First-principles data

magnesium indium selenide (MgIn2Se4) (space group I-42m, #121) was studied in r2SCAN+rVV10, where its m*_DOS (electrons) equals 0.17 mₑ, its effective conduction band density of states (300 K) equals 1.7e+18 per cm³, its energy of the next conduction band above the lowest one equals 1.62 eV, its effective mass (holes) equals 0.79 mₑ, its mdh* equals 2.2 mₑ and its effective density of states in the valence band at 300 K equals 8.3e+19 per cm³. Y3Ga11 (space group Immm) was studied in r2SCAN meta-GGA, where its elastic modulus c11 equals 101 GPa, its elastic modulus c12 equals 59.5 GPa, its elastic modulus c13 equals 71.9 GPa, its elastic modulus c22 equals 118 GPa, its elastic modulus c23 equals 54.4 GPa and its elastic modulus c33 equals 98.0 GPa. BaPdZnAs2 (space group I-4m2, #119) was studied in r2SCAN meta-GGA, where its distance between the nearest palladium and arsenic atoms equals 2.55 angstrom, its distance between the nearest zinc and arsenic atoms equals 2.55 angstrom and its distance between the nearest barium and arsenic atoms equals 3.44 angstrom. Within r2SCAN+rVV10 shifted to the HSE06 gap, ordered Cs0.4Rb0.6Cl (space group C2/m, #12) is found to have a lowest photon energy with direct absorption coefficient α_dir ≥ 1 μm⁻¹ of 6.05 eV, a calculated absorption onset energy minus bandgap of 0.11 eV, a lowest photon energy with direct absorption coefficient α_dir ≥ 10 μm⁻¹ of 6.95 eV, an α_dir(589 nm) of 0.00 per μm and an ideal solar cell efficiency for a 0.5 μm thick absorber with direct absorption only of 0.0 %.